Calculated properties

- isolated system of one neutral hydrogen atom and one neutral gallium atom, lowest electronic state found, classical scattering by the repulsive part of the potential, by centre-of-mass energy: scalar-relativistic Hartree-Fock (remark: not checked against measurements) momentum-transfer cross section (at 100 eV) 0.809 Å², momentum-transfer cross section (at 300 eV) 0.358 Å², momentum-transfer cross section (at 1000 eV) 0.130 Å², momentum-transfer cross section (at 3000 eV) 0.0402 Å²
- an isolated pair of neutral V and Mn atoms, lowest electronic state found, classical scattering by the repulsive part of the potential, by centre-of-mass energy: scalar-relativistic LDA (remark: not checked against measurements) momentum-transfer cross section (at 100 eV) 2.69 Å², momentum-transfer cross section (at 300 eV) 1.74 Å², momentum-transfer cross section (at 1000 eV) 0.983 Å², momentum-transfer cross section (at 3000 eV) 0.497 Å²